Calculations on the 119Sn nuclear gamma resonance (NGR) spectrum of anatase-type tin dioxide with r²SCAN yield an isomer shift at Sn nuclei (CaSnO3 or SnO2 standard) of 0.04 mm/s, a Mössbauer quadrupole splitting of tin of 0.17 mm/s, a principal component of the electric field gradient at the tin site of -2.06 ×10²¹ V/m² and a ηQ(Sn) of 0.00.

Calculations on the 119Sn Mössbauer spectrum of Ni7AlSn2As2 (I4/mmm) with r²SCAN yield an isomer shift at Sn nuclei (CaSnO3 or SnO2 standard) of 2.08 mm/s, a Mössbauer quadrupole splitting of tin of -0.53 mm/s, a principal component of the electric field gradient at the tin site of 6.40 ×10²¹ V/m² and a ηQ(Sn) of 0.00.